Simulation summary

[HSE06 on r2SCAN+rVV10 geometries] wurtzite AlN with Be on 4.17% of the cation sites and Ge on 4.17% of the cation sites, stress-free, one quasi-random Al44Be2Ge2N48 cell, lowest unconstrained path found for polarization reversal in 48 formula units: calculated energy gap (at the transition state) = 5.01 eV
[r2SCAN on HSE06 geometries] HfZrO4 (Pc), N on O's site next to W on Hf's site, polar orthorhombic phase, Hf and Zr in alternate (001) planes, charge 0, spin 1/2, on the O site with 2 Hf and 1 Zr at a mean 2.11 Å, about C1 symmetry, nucleus: O with 1 W at 2.09 Å, 2 Zr at 2.14 to 2.28 Å and 1 Hf at 2.38 Å, 2.09 Å from the atom with the most spin (remark: in a test radical the isotropic part was over 25% off the all-electron value): isotropic ¹⁷O hyperfine constant A_iso = -4.99 MHz, anisotropic ¹⁷O hyperfine coupling constant b (A∥ = a + 2b) = -4.01 MHz